{"formula": "amorphous SiO₂ with 4.1 OH groups/nm²", "case": "surface O atom (bonded to 2 Si, and to Al of the adsorbate; 2.8 Å below the adsorbate-free surface's top heavy atom) beside the adsorbed product of the step O-H* + (O)2AlCl* → (O)3Al* + HCl (earlier: AlCl3 monomer binds at O-H and loses Cl as HCl, then the grafted group loses Cl as HCl to another O-H), adsorption density 0.69 nm⁻²", "xc": "r²SCAN ΔSCF on r²SCAN+rVV10 geometries", "remark": "its lab check passed, but had no case like this; one small patch, and a learned potential made the glass; the surface is metastable, as it has a lower form; the product may have lower forms", "BE(O 1s) relative to E_vac of the surface prior to adsorption (single-line experimental calibration) [eV]": 538.82, "EB(O 1s) − EB(substrate O 1s) [eV]": 0.61, "O 1s initial-state shift vs. the substrate line [eV]": 0.79, "final-state component of the O 1s CLS (referenced to the substrate line) [eV]": -0.18}